## NiAlCu2 (I-4m2)
PBEsol results
lowest optical phonon at the zone centre (negative if imaginary): 170.0 cm⁻¹
resistivity from phonons at 300 K (in the basal plane): 6.765 μΩ cm
resistivity from phonons at 300 K (along c): 4.421 μΩ cm
electron-phonon coupling constant λ: 0.229
electrons' mean free path at 300 K: 14.90 nm

## Cu2IrRh (P4mm)
PET-OMat-S (machine-learned potential) results
bulk modulus: 194 GPa

## AlAs2In5P4 (P3m1)
r2SCAN results
calculated band gap: 0.9 eV

## Al2Ga2Sb2SnTe (C2)
PBEsol results
energy of formation: -0.1 eV per atom

## GeHfO8Ti2 (Cmmm), on the lattice of HfSn2GeO8
mBJ results
calculated band gap: 2.8 eV

## NaAgTe (P63/mmc)
vdW-DF3-opt1 results
calculated band gap: 0.2 eV

## AlRbSe2 (R-3m)
HSE06 results
calculated smallest direct gap: 2.833 eV

## LaInGa (P3m1)
AM05 results
energy of formation: -0.6 eV per atom

## Hf3Rh3Ni2B (P-62m)
r2SCAN results
calculated band gap: 0.0 eV

## RhV (P4/mmm)
PBEsol results
density of states within about 0.2 eV of the Fermi level: 1.067 states/eV per atom
mean Fermi velocity: 4.454 10⁵ m/s

## GeHg3O4 (P1)
optPBE-vdW results
volume: 19 Å³ per atom

## OSn (Pmn21), +2.4% shear strain between [100] and [001]
LDA results
remark: without LO-TO splitting
top optical phonon: 480 cm⁻¹